Computed values

PbSnSTe (space group I-4m2); SG4; reflectance R at λ = 589 nm 63.87 %; refractive index n (λ = 589 nm) 4.766; extinction coefficient at 589 nm 4.418; refractive index n (λ = 193 nm) 1.224; extinction coefficient at 193 nm 1.990
Cr2TiW2N5 (space group P3m1), P3m1 order with 5% unlike pairs; PBEsol; magnetic moment 0.0 μB per atom
NbPt3S8 (space group P-3m1), +3.6% biaxial strain in the (0001) plane; r²SCAN+D3(BJ); lattice parameter a 3.633 Å; cell length c 20.31 Å; volumetric mass density 6.685 g/cm³; average nearest-neighbor distance ⟨d_NN⟩ 2.436 Å; distance from platinum to the closest atom in its first coordination shell 2.403 Å; maximum distance from Pt to its first-shell neighbors 2.408 Å
HfZr3Pb2As2 (space group P-6m2); rev-vdW-DF2 (remark: doubtful: it includes the strain energy of another functional's geometry); ΔE_f -0.6 eV per atom
YSc2GaN4 (space group Cm); PBEsol; polycrystalline transverse sound velocity 4.304 km/s; Debye temperature from elastic wave velocities 627.9 K
Mg2Ga2Te2Se3 (space group P-3m1); rev-vdW-DF2; lowest zone-center optical phonon frequency (negative if imaginary) 30.05 cm⁻¹
SeTe (space group C2/m), +2% biaxial strain in the (001) plane; HSE06+D3(BJ); calculated band gap E_g 0.0 eV [measured: unstrained Se0.5Te0.5 (alloy, P3121): optical gap = 0.75 eV (approximate, nominal composition, optical absorption)]
Pd4AuCuSn2 (space group Pmmm); LDA; density of states within about 0.2 eV of the Fermi energy 0.597 states/eV per atom
In3Ga2AlP6 (space group Pm); PBEsol; bulk modulus 75 GPa
TlMn3F7 (space group Imma); r2SCAN; max. atomic spin moment m_s 4.620 Bohr magnetons
NaAc2FeSe6 (space group Fm-3m); HISS; magnetic moment 0.4 μB per atom
AlB2 (space group P6/mmm), +3% uniaxial strain along [11-20]; WC; density of states within about 0.2 eV of the Fermi energy 0.124 states/eV per atom
Pt2Ag5Au5 (space group Pmmm), -1% uniaxial strain along [010]; PBEsol; density of states within about 0.4 eV of the Fermi energy 0.384 states/eV per atom; strain energy per atom 0.501 meV atom⁻¹; uniaxial stress σ (positive in tension) -0.850 GPa
CrPd3As2 (space group Ibam); r²SCAN+rVV10 (remark: doubtful: it includes the strain energy of another functional's geometry); ΔE_f -0.3 eV per atom
MnSeO5 (space group C2/c); OFR2; max. atomic spin moment m_s 2.590 Bohr magnetons
In3AlAs2Sb2 (space group P-4m2), on the lattice of In3AlP2Sb2; HSE06; calculated smallest direct gap 0.871 eV